Computed values

## AlInB2PAs3 (space group Cm, No. 8)
AM05 results
remark: doubtful: it includes the strain energy of another functional's geometry
mixing energy relative to In2B2PAs3 and Al2B2PAs3 in the Cm structure: -5.694 meV/atom